Calculated properties

ZnCN2 (space group R-3m) | WC | electron band mass 0.69 m_e
K2PtI6 (space group P4/mnc) | GLLB-SC (remark: doubtful) | electron band mass 0.74 m_e
C10H14N4O3 (space group P-1) | r²SCAN+D3(BJ) (remark: doubtful: the cell isn't fully relaxed) | electron band mass 1.60 m_e
cesium lead hafnium selenide Cs2PbHfSe4 (space group P2/m) | DFT-PBEsol | electron band mass 0.49 m_e
C32H34N2O2Te2 (space group P-1) | r²SCAN+rVV10 | electron band mass 2.50 m_e
Hf2ZrNi4As4 (space group I-42m), on the lattice of Hf2ZrNi4Sb4 | HISS (remark: doubtful) | electron band mass 0.45 m_e
C3H9ClSi (space group P21/m), +3% biaxial strain in the (100) plane | r²SCAN+D3(BJ) | electron band mass 0.54 m_e
scandium indium oxide ScInO3 (space group P63/mmc) | WC | electron band mass 0.29 m_e
ScAgSe2 (space group P-3m1), +2.25% biaxial strain in the (10-10) plane | AM05 | electron band mass 0.43 m_e
Cd3S2Te (space group Cm), +1.5% biaxial strain in the (001) plane | hybrid DFT (HSE06) | electron band mass 0.14 m_e
α-PbO2-type MgH2, +0.8% strain applied along the [010] axis | vdW-DF-cx | electron band mass 0.51 m_e
ordered CdS0.8Se0.2 (space group R3m), under biaxial strain of +1% in the (0001) plane | DFT (r2SCAN) | electron band mass 0.14 m_e